Simulation summary

crystal & space group & case & functional & remark & result \\
\hline
W2C & P-31m & Cr on W's site & RPBE on r2SCAN geometries & not checked against measurements & defect formation energy of dissolved Cr, chemical potentials fixed by bulk Cr and bulk W -0.04 eV \\
an extra Ag atom in amorphous SiBCN with 8% H & - & charge +1, Fermi level at mid-gap, mean over cells' lowest sites & r2SCAN+rVV10 on r2SCAN geometries & not checked against measurements; the glass is a bond-switching model; the guest binds to a flaw of the glass in some cells; the glass settled further in some cells & solution energy relative to bulk Ag 1.09 eV; solution energy relative to an isolated Ag atom -2.08 eV \\
cubic nickel disilicide (NiSi2) & Fm-3m, #225 & V_Si–C complex, C with 4 Si neighbors, one Ni vacates its site to form the antisite Ni_Si, incl. vacancy formation, μ_C from the CH4/H2 couple, μ_Si from pure Si & r2SCAN & not checked against measurements & solution energy without ZPE correction 4.37 eV; ZPE-corrected solution energy 3.82 eV \\
hexagonal zirconium diboride (ZrB2) & P6/mmm, #191 & Os(i) & optB86b-vdW on r2SCAN geometries & not checked against measurements; may not be converged with the cell's size; it pushes an atom of B off its site & solution energy of Os relative to bulk Os 9.36 eV \\
orthorhombic iridium monosilicide (IrSi) & Pnma, #62 & Nb(Si) & optB86b-vdW on r2SCAN geometries & not checked against measurements & defect formation energy of dissolved Nb, chemical potentials fixed by bulk Nb and bulk Si 1.33 eV \\
Sn interstitial in a-W36Si14N50 & - & starting positions at the largest voids, after relaxation, mean over sites & r2SCAN & not checked against measurements; a learned potential made the glass; an estimate, as the glass settled further at some sites & solution energy relative to bulk Sn 1.02 eV \\
an extra Pd atom in amorphous Ru80P20 & - & relaxed from the largest voids, mean over sites & PBEsol on r2SCAN geometries & not checked against measurements; a learned potential made the glass & solution energy relative to bulk Pd 0.82 eV \\
cubic rhodium aluminide (RhAl) & Pm-3m, #221 & V_Al–P complex, P coordinated by 8 Rh and 6 Al, vacancy formation energy included, P referenced to P2 gas and removed Al to elemental Al & PBEsol on rescaled r2SCAN geometries & not checked against measurements & solution energy without ZPE correction 1.14 eV; zero-point-corrected dissolution energy (zero-point term from r²SCAN) 1.16 eV \\
ZrSi2 & Cmcm & S trapped at a vacancy of Zr, S next to 2 Si and 5 Zr, host Si displaced off the lattice sites, including the vacancy's formation, S taken from H2S with release of H2, removed Zr referred to the pure element & r2SCAN+rVV10 on rescaled r2SCAN geometries & not checked against measurements & solution energy without ZPE correction 4.53 eV; zero-point-corrected dissolution energy (zero-point term from r²SCAN) 4.44 eV \\
titanium disilicide & Fddd & potassium incorporated on the titanium sublattice, chemical-potential range limited by precipitation of the pure elements or by vacancies forming spontaneously, without other compounds as competing phases & optB86b-vdW on r2SCAN geometries & not checked against measurements & solution energy of K under Ti-rich conditions, relative to bulk K 7.04 eV; solution energy of K under Si-rich conditions, relative to bulk K 5.39 eV \\
orthorhombic rhodium silicide (RhSi) & Pnma, #62 & Re(Rh), rich limits from the elemental reference phases or the onset of spontaneous vacancy formation, neglecting secondary compound phases & r2SCAN & not checked against measurements & solution energy of Re under Rh-rich conditions, relative to bulk Re 1.64 eV; solution energy of Re under Si-rich conditions, relative to bulk Re -0.05 eV \\
MoN & Pnma & Au on Mo's site & r2SCAN & not checked against measurements; the perfect host can distort, which makes this less sure & defect formation energy of dissolved Au, chemical potentials fixed by bulk Au and bulk Mo 4.97 eV \\
trigonal intermetallic Ni2Al3 & P-3m1, #164 & Mg(Al), lowest of the nonequivalent sites, elemental-reference or zero-vacancy-energy bounds for the rich limits, equilibrium with other compounds disregarded & PBEsol on r2SCAN geometries & not checked against measurements & solution energy of Mg under Ni-rich conditions, relative to bulk Mg 0.05 eV; solution energy of Mg under Al-rich conditions, relative to bulk Mg 1.09 eV \\
Mo3Si & Pm-3n & C trapped at a vacancy of Si, C next to 6 Mo, including the vacancy's formation, C taken from diamond, removed Si referred to the pure element & r2SCAN & not checked against measurements & solution energy without ZPE correction 4.70 eV \\
tetragonal tantalum nitride (Ta4N3) & I4/mmm, #139 & Si(Ta), vacancy-ordered rock-salt structure, lowest-energy inequivalent site & r2SCAN & not checked against measurements; the ideal crystal is unstable in this method & defect formation energy of dissolved Si, chemical potentials fixed by bulk Si and bulk Ta 2.32 eV \\
hexagonal vanadium nitride (VN) & P-6m2, #187 & Os(V), rich limits from the elemental reference phases or the onset of spontaneous vacancy formation, neglecting secondary compound phases & RPBE on r2SCAN geometries & not checked against measurements & solution energy of Os under V-rich conditions, relative to bulk Os 3.63 eV; solution energy of Os under N-rich conditions, relative to bulk Os 1.68 eV \\
trigonal ditantalum nitride (Ta2N) & P-31m, #162 & Os(Ta) & RPBE on r2SCAN geometries & not checked against measurements & defect formation energy of dissolved Os, chemical potentials fixed by bulk Os and bulk Ta 2.75 eV \\
hexagonal hafnium diboride (HfB2) & P6/mmm, #191 & Ni(B) & r2SCAN & not checked against measurements; may not be converged with the cell's size & defect formation energy of dissolved Ni, chemical potentials fixed by bulk Ni and bulk B 1.80 eV \\
Ni interstitial in a-ZrO2 & - & q = +2, E_F = E_g/2 above the VBM, average of the lowest-energy sites of all cells & HSE06 on r2SCAN geometries & not checked against measurements; a learned potential made the glass & solution energy relative to an isolated Ni atom -4.61 eV \\
Be interstitial in a-Cu50Ta50 & - & starting positions at the largest voids, after relaxation, mean over sites & RPBE on r2SCAN geometries & not checked against measurements; a learned potential made the glass & solution energy relative to bulk Be -0.11 eV; E_sol(TS) of the lowest-barrier hop, ref. bulk Be 0.54 eV \\
cubic trinickel aluminide (Ni3Al) & Pm-3m, #221 & V_Al–N complex, N–Ni coordination 5, one Ni shifted from its own site onto the Al sublattice, vacancy formation included, N supplied by NH3 giving off H2, removed Al referenced to the element & r2SCAN & not checked against measurements; run without spin, though r2SCAN would give the crystal moments & solution energy without ZPE correction 4.19 eV; ZPE-corrected solution energy 3.79 eV \\
cubic tungsten mononitride (WN) & Pm-3m, #221 & Ge(W), rich limits from the elemental reference phases or the onset of spontaneous vacancy formation, neglecting secondary compound phases & PBEsol on r2SCAN geometries & not checked against measurements & solution energy of Ge under W-rich conditions, relative to bulk Ge 3.80 eV; solution energy of Ge under N-rich conditions, relative to bulk Ge 2.71 eV \\
an extra Rh atom in amorphous MgAl2O4 & - & charge 0, mean over cells' lowest sites & PBEsol on r2SCAN geometries & not checked against measurements; a learned potential made the glass & solution energy relative to bulk Rh 3.49 eV; solution energy relative to an isolated Rh atom -3.18 eV \\
Re interstitial in a-Ti35Al15N50 & - & starting positions at the largest voids, after relaxation, mean over sites & RPBE on r2SCAN geometries & not checked against measurements; a learned potential made the glass & solution energy relative to bulk Re 2.22 eV \\